Computed values

Within PW91, TaNb3S8 in P2/m (remark: doubtful: it includes the strain energy of another functional's geometry) is found to have a formation energy of -0.87 eV per atom.
tetragonal PbTiO3 in P4mm was studied in PBEsol, where its lowest optical phonon at the zone centre (negative if imaginary) equals 89.39 cm⁻¹ and its mean electronic relative permittivity equals 7.188. Experimentally, it has an electronic permittivity of 7 (300 K).
rhombohedral Bi2ScYO6 in R3, #146 was studied in MACE-MPA-0 (machine-learned potential), where its formation energy equals -2.47 eV per atom.
Within PBE, hexagonal Sn3MnHf5 in P63/mcm, #193 is found to have a volume of 20.8 Å³ per atom.
Within HSE06@PBE, orthorhombic AuLiO in Fddd, #70 (pressure: 10 GPa) is found to have a calculated band gap of 0.52 eV.
Within PBE, monoclinic TiSiO4 in P2, #3 (remark: without LO-TO splitting) is found to have a highest zone-center phonon of 1118 cm⁻¹.
2H-CoAgO2 in P63/mmc, #194 was studied in LDA, where its volume equals 10.5 Å³ per atom.
Within PBEsol, rhombohedral GeSi6C7 in R3m, #160 is found to have a density of 3.651 g/cm³, a mean distance to the nearest neighbour of 1.892 Å, a lattice constant a of 3.102 Å, a lattice constant c of 53.27 Å and a mean distance from the Ge site to its 4 nearest neighbours of 1.939 Å.
orthorhombic Al4As3Sb in Amm2, #38 was studied in HSEsol, where its calculated smallest direct gap equals 1.443 eV.
α-quartz SiO2 in P3121, #152 ((0001) biaxial strain, ε = -2.4%) was studied in PBEsol, where its static dielectric constant equals 4.8. Experiment gives unstrained SiO2 (quartz, P3121) a static permittivity of 4.58 (single crystal, thickness direction of transducer element).
monoclinic AlGaO3 ((010) biaxial strain, ε = +2.4%) was studied in PBE, where its energy relative to the unstrained cell equals 12.75 meV/atom and its mean in-plane stress, positive in tension equals 7.919 GPa.
A freestanding sheet of PtO2 (in-plane strain: +0.8%, biaxial) was studied in LDA, where its calculated band gap equals 1.59 eV.
rhombohedral Sn3Si5 in R3m, #160 was studied in PBE, where its volume equals 26.0 Å³ per atom.
Within PBEsol, orthorhombic TiSnPb2O6 in Pmm2, #25 is found to have a density of 8.553 g/cm³, a mean distance to the nearest neighbour of 2.046 Å, a lattice constant a of 3.995 Å, a lattice constant b of 7.927 Å, a lattice constant c of 4.150 Å and a mean distance from the Sn site to its 6 nearest neighbours of 2.052 Å.
Within r²SCAN, tetragonal AgScC2 in P4/nmm, #129 (pressure: 6 GPa) is found to have a density of states within about 0.2 eV of the Fermi level of 0.187 states/eV per atom.
hexagonal Pd2Ge in P-62m, #189 ((0001) biaxial strain, ε = -1.5%) was studied in PET-OMAD-S (machine-learned potential), where its volume equals 14.7 Å³ per atom.
cubic Al2PtCo in Fm-3m, #225 was studied in optB88-vdW (remark: without LO-TO splitting), where its highest zone-center phonon equals 314 cm⁻¹.
rhombohedral Ni4Sb3S5 in R3, #146 (lattice parameters set to Ni4As3S5 values) was studied in r²SCAN, where its mean distance to the nearest neighbour equals 2.293 Å and its mean distance from the Sb site to its 4 nearest neighbours equals 2.463 Å.
fcc Pd was studied in r²SCAN, where its density of states within about 0.2 eV of the Fermi level equals 2.147 states/eV per atom and its mean Fermi velocity equals 2.789 10⁵ m/s.
orthorhombic ZnMgSe2 in Pmn21, #31 was studied in PBEsol, where its density equals 4.239 g/cm³, its mean distance to the nearest neighbour equals 2.474 Å, its lattice constant a equals 4.082 Å, its lattice constant b equals 7.146 Å, its lattice constant c equals 6.651 Å and its mean distance from the Se site to its 4 nearest neighbours equals 2.509 Å.
Within PBE, BaRh2 in Fd-3m is found to have a bulk modulus of 97 GPa.
Within PBEsol, 6H-ZnS ((0001) biaxial strain, ε = +0.8%) is found to have an energy relative to the unstrained cell of 1.042 meV/atom and a mean in-plane stress, positive in tension of 1.222 GPa.
Within PBEsol, GdS in Fm-3m (remark: not the ground state) is found to have an elastic constant C12 of 17.33 GPa, an elastic constant C44 of 30.63 GPa, a largest spin moment on one atom of 6.657 μB, a Poisson's ratio (Hill average) of 0.260, a longitudinal speed of sound in a polycrystal of 4.714 km/s and a transverse speed of sound in a polycrystal of 2.687 km/s.
Within LDA, monoclinic SnZrAs2I2 in P2/m, #10 ((100) biaxial strain, ε∥ = +3%, ε⊥ = 0) is found to have a density of states within about 0.2 eV of the Fermi level of 0.617 states/eV per atom.